{"formula": "tetragonal CaPd₂Zn₂", "sg": "#139", "xc": "DFT (r2SCAN)", "ρλ figure of merit along the worst transport axis [×10⁻¹⁶ Ω m²]": 21.4}
{"formula": "tetragonal La₂MgNi₄Si₃", "sg": "#115", "xc": "DFT (r2SCAN)", "ρλ figure of merit along the worst transport axis [×10⁻¹⁶ Ω m²]": 30.1}